Computed values

MACE-MPA-0 (machine-learned potential) predicts that SrAs2O6 [P-31m] (at 7.5 GPa) has a cell volume per atom of 12.2 Å^3/atom.

PET-OMat-S (machine-learned potential) predicts that SrMg2Cu2 [No. 139] has a cell volume per atom of 22.3 Å^3/atom.